Calculated properties

amorphous HfO₂ with 6.7 OH per 100 Å² of surface, reaction O-H* + Hf(NMe2)4 → O-Hf(NMe2)3* + HNMe2 (Hf(NMe2)4 = tetrakis(dimethylamido)hafnium) at a full inhibitor layer of butanoic acid (bound by nPrCOOH + OH* → C4H7O2* + H2O; 5.0 per nm²), 1.19 nm² surface unit cell, gas-phase pressure of 10 Pa / transition-state theory on ωB97M-V//r²SCAN+rVV10 (remark: not checked against measurements; from a constrained structure, not a true saddle; one patch of a glass that a learned potential made; the final products' energy is unknown; with estimated vibrations) / log10 of the net rate per site in s⁻¹, ignoring competing reactions (150 °C) -62.4 / log10 of the net rate per site in s⁻¹, ignoring competing reactions (250 °C) -51.5 / log10 of the net rate per site in s⁻¹, ignoring competing reactions (350 °C) -44.1
bare Ru(10-10) slab, tetrakis(dimethylamido)hafnium adsorbed, in-plane cell area 0.92 nm² / r²SCAN+rVV10 (remark: crowded by its periodic images; its electronic state is in doubt; r2SCAN+rVV10's magnetism here may be an artefact) / shortest distance from the molecule's Hf to the surface's Ru 2.78 Å / shortest distance from the molecule's N to the surface's Ru 2.14 Å / elongation of the molecule's most stretched Hf-N bond on adsorption 11 % / net Bader charge of the adsorbed molecule 0.06 e